binary-encounter-Bethe (BEB) theory on G0W0 levels//ωB97X-D3(BJ) run on gaseous InBr3(NCMe), name: (acetonitrile)tribromoindium (remark: not checked against measurements) finished: Maxwellian EII rate coefficient at kT_e = 2 eV = 9e-16 m³/s, Maxwellian EII rate coefficient at kT_e = 3 eV = 6.9e-15 m³/s, Maxwellian EII rate coefficient at kT_e = 5 eV = 4e-14 m³/s, Maxwellian EII rate coefficient at kT_e = 10 eV = 1.9e-13 m³/s
r2SCAN run on β-Si3N4, vacancy-aluminum pair (VN–AlSi), N site surrounded by 3 Si atoms averaging 1.73 Å away, m_tot(q = 0) = 0 μB, m_tot(q = -1) = 1 μB (remark: this method missed its lab check) finished: (0/-1) acceptor level above the valence band = 2.91 eV, (0/-1) acceptor level below the conduction band = 2.08 eV
ωB97M-V/SMD//B3LYP-D4 run on the aqueous cleavage of the Ge-O bond of GeH(SiH3)2-OH (a cluster model of SiGe) by water, 3 further explicit waters, in pure water, associative path (remark: this method missed its lab check) finished: ΔE‡_elec(gas) contribution to ΔG‡ (25 °C) = 81.4 kJ mol⁻¹, implicit solvation term in ΔG‡ (25 °C) = -20.6 kJ mol⁻¹, ZPE contribution to ΔG‡ at 25 °C = -0.3 kJ mol⁻¹, thermal enthalpy contribution to ΔG‡ at 25 °C = 0.2 kJ mol⁻¹, ΔG‡ − ΔH‡ at 25 °C (entropic term, −TΔS‡) = 42.6 kJ mol⁻¹
DD-RSH-CAM run on zinc-blende ZnS (F-43m), Sn on Zn's site finished: most positive stable charge = 2 e, lowest thermodynamically stable charge state = 0.00 e
r2SCAN+rVV10 run on tetragonal P42/nmc Hf0.5Zr0.5O2 co-doped with Al on 6.25% of cation sites and F on 3.12% of anion sites, cell and ions relaxed to zero stress, single Hf15Zr15Al2O62F2 SQS cell finished: average Born effective charge of Al = 3.25 e, average Born effective charge of Hf = 5.24 e, average Born effective charge of Zr = 5.31 e, average Born effective charge of O = -2.61 e, average Born effective charge of F = -1.51 e
RPBE ΔSCF on r2SCAN+rVV10 geometries run on bare (111)-oriented nickel surface, surface Ni atom (bonded to 9 Ni, and to O of the adsorbate; 0.1 Å above the adsorbate-free surface's top heavy atom; one of 2 alike) beside the adsorbed product of the step MoO2Cl2 → MoO2Cl* + Cl*, θ = 1.20 nm⁻² (remark: its lab check passed, but had no case like this; the product may have lower forms; about the mean of a spin-split line) finished: Ni 2p3/2 chemical shift referenced to the substrate's own Ni 2p3/2 line = -0.06 eV
r2SCAN on r2SCAN+rVV10 geometries run on amorphous InGaZnO4, reaction Ga-O + NH3 → Ga-NH2 + H-O of one molecule with one Ga-O bond, at one 2 Å bond picked for a low transition state, with the attacked Ga bonded to 5 O, and the leaving O to 2 Ga and 2 In at angles of 93°, 100° and 121° to the bond (remark: not checked against measurements; a learned potential made the glass; other bonds change too; the search is unsure in glasses with a metal) finished: reactant complex energy with respect to the isolated molecule and the empty glass = -0.53 eV
r2SCAN run on Nb grain-boundary diffusion in fcc Ir along the Σ5 (210)[001] symmetric tilt boundary (remark: this method missed its lab check) finished: Nb_Ir–V_Ir pair migration barrier along [001] = 1.91 eV, migration activation energy Em of interstitial(cy) Nb parallel to [001] = 1.97 eV, migration activation energy Em of interstitial(cy) Nb parallel to [1-20] = 2.34 eV
harmonic transition-state theory on optB88-vdW//rev-vdW-DF2 run on reaction Rh(EtCp)(cod)* + O* → Rh(cod)* + cyclo[C(CH2CH3)CH(O)CHCHCH]* on Rh(100), cod: 1,5-cyclooctadiene (remark: the same calculation in rev-vdW-DF2 missed its lab check on barriers; only an estimate, as no saddle converged) finished: 300 °C reverse rate constant per site at unit coverages, log10(k/s⁻¹) = -8.0
HSE06 on r2SCAN geometries run on amorphous phase of In-Ga-Zn-O with 5:1:6 cation stoichiometry, In atom (bonded to 6 O; 3.28 Å from the defect) at an O vacancy with one H 2.7 Å away (charge -1; as H on metal; the missing O was bonded to 1 In, 1 Ga and 1 Zn; the metals nearest to the vacant site are Ga at 1.6 Å, Zn at 1.7 Å, In at 2.3 Å, Zn at 3.2 Å and Zn at 3.7 Å) (remark: such values missed their lab check, which had only other elements; a learned potential made the glass; it may ionize in a larger cell; metals trap two of the electrons, and in HSE06 such forms are almost never as stable as charge +1) finished: C_Q (e²qQ/h) of ¹¹⁵In = 186 MHz
PBEsol run on Al_6 on a bare (110)-oriented rutile TiO2 substrate, most favorable adsorption geometry found, cluster unreacted with the surface (remark: the same calculation in r2SCAN+rVV10 missed its lab check; an atom lies within the surface; a much lower form counts as reacted only by a slightly stretched bond; includes the cost of raising sunken adatoms to the surface; the intact adatom is only metastable; rests on an intact structure that is metastable against reacting with the surface; the program warned about an electronic state; depends on the slab's thickness) finished: energy released per atom when isolated adatoms aggregate into the cluster (positive if exothermic) = -1.34 eV
LDA on r2SCAN+rVV10 geometries run on hexagonal wurtzite Al0.67Sc0.33N(0001) slab between the Ti-terminated (111) surfaces of two TiN electrodes shorted together, 8 cation planes thick, ordered alloy with zigzag chains of the rarer cation, rock-salt TiN strained to fit the film, abrupt single-domain model, with 1 N removed and 1 O added for each outermost cation at its top interface, at the top electrode (remark: the same calculation in r2SCAN+rVV10 missed its lab check; the electrode is strained by up to 5.6%; a band edge is near the Fermi level in r2SCAN+rVV10, so carriers may spill into the film; includes any change in the interface's bonding) finished: change in electron Schottky barrier height on polarization reversal (P away from minus toward the electrode) = 0.88 eV
ωB97M-V/SMD//B3LYP-D4 run on second intermediate in the aqueous cleavage of the Si-Si bond of Si(OH)3-Si(SiH3)(GeH3)2 (a cluster model of SiGe) by water, 3 further explicit waters, in pure water, associative path; at this point: with the bond broken and a new group on the center finished: IAO atomic charge at the Si centre = 1.96 e, IAO atomic charge on the departing Si atom = -0.45 e
LAK on r2SCAN geometries run on amorphous Ga-Zn oxide (Ga:Zn = 1:1), O atom (neighbours Ga at 1.84 Å (which has 4 O), Zn at 1.98 Å (4 O), Zn at 2.02 Å (3 O), Zn at 2.08 Å (5 O); 3.36 Å from the defect) at an O vacancy holding one H (charge 0; as H on metal; the missing O was bonded to 1 Ga and 3 Zn; nearest metals Zn at 1.8 Å, Ga at 1.9 Å, Zn at 1.9 Å, Zn at 2.0 Å and Zn at 3.7 Å) (remark: a learned potential made the glass; it may ionize in a larger cell; this form is never the stable one in HSE06) finished: s-like net spin within the atom's PAW radius = 0.005 electrons, p contribution to the atom's net spin in its projector augmented-wave (PAW) sphere = 0.038 electrons
HSE06 run on o-HfO2 (Pca2_1, orthorhombic), strontium-carbon pair (SrHf–CO), ground-state structure at each charge state q (remark: the supercell may bias an open shell's anisotropy; not checked against measurements) finished: ΔEf (q = -1, EF = E_VBM) at a hydrostatic volume change ΔV/V0 = -1.5% = 353 meV, ΔEf (q = -1, EF = E_VBM) at a hydrostatic volume change ΔV/V0 = +1.5% = -342 meV, strain-induced shift in formation energy under -2% in-plane biaxial strain on (001), q = -1, EF = E_VBM = 453 meV, strain-induced shift in formation energy under +2% in-plane biaxial strain on (001), q = -1, EF = E_VBM = -458 meV, formation energy relative to the unstrained crystal at -1% strain under [100] uniaxial stress, charge -1, Fermi energy at the valence band edge = 80 meV, formation energy relative to the unstrained crystal at +1% strain under [100] uniaxial stress, charge -1, Fermi energy at the valence band edge = -78 meV
HSE06 + transition-state theory with a kT/h prefactor run on near-interface O vacancy in the nitrided SiO2/4H-SiC system on the polar (0001) and (000-1) faces, 0.4 Å into the amorphous SiO2 from interface 1, the Si face, (0001), of 4H-SiC against nitrided SiO2, total charge 0, reaction: Si-Si + HCl → Si-Cl + H-Si (remark: one path at one site in one model; may include a change elsewhere in the stack; not checked against measurements) finished: log10(kf/s⁻¹) with zero-point energy correction at 125 °C = 3.3, log10(kf/s⁻¹) with zero-point energy correction at 400 °C = 7.5, base-10 logarithm of the reverse rate constant (s⁻¹) including zero-point energy at 125 °C = -8.9, base-10 logarithm of the reverse rate constant (s⁻¹) including zero-point energy at 400 °C = 0.2
binary-encounter-Bethe (BEB) theory on G0W0 levels//ωB97X-D3(BJ) run on gaseous Y(NHMe)3, name: tris(methylamido)yttrium (remark: not checked against measurements) finished: electron-impact total ionization cross section (TICS) at 50 eV = 22.4 Å², electron-impact total ionization cross section (TICS) at 70 eV = 23.4 Å², electron-impact total ionization cross section (TICS) at 100 eV = 22.7 Å², electron-impact total ionization cross section (TICS) at 200 eV = 17.8 Å², electron-impact total ionization cross section (TICS) at 500 eV = 10.4 Å², electron-impact total ionization cross section (TICS) at 1000 eV = 6.28 Å²
r2SCAN+rVV10 run on gallium and yttrium co-doped AlN, rocksalt phase, at 8.33% and 8.33% of the cation sites, respectively, cell and ions relaxed to zero stress, single Al40Ga4Y4N48 SQS cell finished: effective coordination number of aluminum = 5.8, average bond length of Al = 2.044 Å, effective coordination number of yttrium = 6.0, average bond length of Y = 2.234 Å, effective coordination number of gallium = 5.7, average bond length of Ga = 2.081 Å
PBE0-D3(BJ)//ωB97X-D3(BJ) run on gas-phase dissociative ionization e⁻ + TeMePh → TeMe + Ph⁺ + 2 e⁻ (remark: not checked against measurements) finished: minimum energy thermochemically required for the reaction at 0 K = 10.89 eV
PBEsol on HSE06 geometries run on ZnO, palladium-on-zinc substitution (PdZn), q = 0, S = 1, approx. Cs point group finished: combined contribution of all oxygen atoms to the net spin magnetisation = 0.70 electrons, combined contribution of all palladium atoms to the net spin magnetisation = 1.21 electrons, combined contribution of all zinc atoms to the net spin magnetisation = 0.08 electrons
DD-r2SCAN run on 4H-SiC, vacancy-gallium pair (VSi–GaSi), Si(h)–Si(h) pair, M = 2 μB (q = -1), M = 3 μB (q = -2) (remark: the same atoms are lower as another defect; the spin is unsure; may be a broken-symmetry spin state; the pair isn't bound at some charges; such values missed their lab check) finished: photoluminescence linewidth at 0 K for recombination of a conduction-band electron with the defect in charge state -1 = 0.32 eV, emission FWHM at 0 K for hole capture in charge state -2 = 0.32 eV
r2SCAN ΔSCF on r2SCAN+rVV10 geometries run on hexagonal La2O3(0001) hydroxylated to 10.0 OH groups/nm², C atom (in CH3Al; bonded to 3 H and Al) of the adsorbed product of the step O-H* + O-AlMe2* → (O)2AlMe* + CH4 (earlier: AlMe3 monomer binds at O-H and loses Me as CH4), θ = 0.83 nm⁻² (remark: its lab check passed, but had no case like this; one of several forms of this termination; the surface is metastable, as it has a lower form; the product may have lower forms; a little less sure, as it converged slowly) finished: binding energy Eb of the carbon 1s level with respect to the vacuum level of the surface without adsorbates (calibrated to one measured line) = 287.27 eV
LAK on r2SCAN geometries run on amorphous In-Ga-O with In:Ga = 1:5, Ga atom (bonded to 4 O at 1.79 to 1.91 Å) (the lower in coupling of 2 such), defect-free, melt-quenched sample 3 (remark: such values missed their lab check; a learned potential made the glass) finished: gallium-71 quadrupolar coupling C_Q = -14.3 MHz
r2SCAN run on HfZrO4 (Pc, monoclinic), titanium-nitrogen pair (TiHf–NO), ferroelectric orthorhombic phase with alternating (001) planes of Hf and Zr, q = -1, at the O site neighboring 2 Hf at 2.12–2.24 Å and 2 Zr at 2.15–2.26 Å finished: net Bader charge of one oxygen atom located 2.9 Å from the centre of the defect = -1.32 e, net Bader charge of one zirconium atom located 2.9 Å from the centre of the defect = 2.63 e, net Bader charge of one oxygen atom located 3.2 Å from the centre of the defect = -1.30 e, mean Bader charge per atom for 2 O atoms lying 3.3 Å from the defect center = -1.33 e, net Bader charge of one oxygen atom located 3.4 Å from the centre of the defect = -1.33 e, net Bader charge of one oxygen atom located 3.5 Å from the centre of the defect = -1.34 e
transition-state theory on rev-vdW-DF2//r2SCAN+rVV10 run on siloxane-terminated α-quartz SiO2(0001), bare, etch step (*O)3SiF + H2O(g) → (*O)2SiF(OH) + *OH (H2O breaking the Si-O back bond; once the site has reacted with 1 HF), lateral cell size: 1.44 nm² (remark: r2SCAN+rVV10 missed its lab check on barriers) finished: common logarithm of the rate in s⁻¹ per empty site for crossing the barrier from the gas at 1 Torr and 25 °C = -13.3, common logarithm of the rate in s⁻¹ per empty site for crossing the barrier from the gas at 1 Torr and 250 °C = -6.7, common logarithm of the rate in s⁻¹ per empty site for crossing the barrier from the gas at 1 Torr and 600 °C = -3.1, log10(k/s⁻¹) for barrier crossing from the adsorbed state at 25 °C = -7.4, log10(k/s⁻¹) for barrier crossing from the adsorbed state at 250 °C = 0.5
PBEsol at r2SCAN's lattice run on monoclinic ZrO2 (P2_1/c, monoclinic), hydrogen-tantalum pair (H_i–Ta_Zr), charge -1, C1 symmetry, local vibrational mode: the 3rd highest of 3 finished: mode frequency (harmonic) = 957 1/cm
RPBE on r2SCAN geometries run on IrO2 (P42/mnm), Ag on O's site, rich limits set by the pure elements or spontaneous vacancies, ignoring other compounds (remark: not checked against measurements) finished: dissolution energy of Ag from bulk Ag (Ir-rich) = 5.23 eV, dissolution energy of Ag from bulk Ag (O-rich) = 6.14 eV
rev-vdW-DF2//r2SCAN+rVV10 run on clean W(100) surface after uptake of 7.5 F atoms/nm², in-plane supercell area: 0.80 nm2 (remark: r2SCAN+rVV10 missed its lab check on level shifts; r2SCAN+rVV10's magnetism here may be an artefact) finished: work function (WF) = 6.15 eV, modification-induced work function change, ΔΦ = 1.58 eV
rev-vdW-DF2 run on Hf(CH3O)(MeCp)(CH3) adsorbed on Hf/N-terminated HfN(100) finished: shortest interfacial Hf–N bond, adsorbate Hf to surface N = 2.22 Å, shortest bond between an Hf atom of the adsorbate and an Hf atom of the surface = 3.15 Å, shortest interfacial C–Hf bond, adsorbate C to surface Hf = 2.54 Å, shortest interfacial H–Hf bond, adsorbate H to surface Hf = 2.22 Å, shortest interfacial O–Hf bond, adsorbate O to surface Hf = 2.14 Å, maximum Hf-C bond length within the adsorbate = 2.52 Å
B2GP-PLYP-D3(BJ)//ωB97X-D3(BJ) run on gas-phase dissociative ionization e⁻ + AsMe2(NEtMe) → AsMe2⁺ + NEtMe + 2 e⁻ (remark: not checked against measurements) finished: minimum energy thermochemically required for the reaction at 0 K = 10.23 eV
r2SCAN+rVV10 run on MoO2Cl2 adsorbed on GaN(10-10), with one F on each top Ga and one H on each top N, coverage 1.01 × 10¹⁴ cm⁻², molecular state (remark: at best metastable, as a reacted form is lower in r2SCAN+rVV10) finished: closest bonding distance of adsorbate Mo to surface F = 2.37 Å, shortest donor-H-to-acceptor distance in N-H···Cl hydrogen bonds from the surface = 2.45 Å, largest Δd(Mo-Cl) on adsorption = 0.113 Å, largest Δd(Mo-O) on adsorption = -0.006 Å
r2SCAN with semicore states run on amorphous Ga-Zn-O with Ga:Zn = 5:1, Ga atom (bonded to 5 O at 1.88 to 2.07 Å), defect-free, melt-quenched sample 7 (remark: such values missed their lab check; a learned potential made the glass; the sign means little, as η is near 1) finished: gallium-71 quadrupolar coupling C_Q = -24.7 MHz